DFT results

Within r²SCAN+rVV10, monoclinic Pb5Sn2GeTe2Se6 (Cm) (remark: doubtful: it includes the strain energy of another functional's geometry) is found to have an energy of mixing ΔE_mix (reference states: SnGe3TeSe3 and SnPb3TeSe3, both in space group Pm) of 13.78 meV/atom.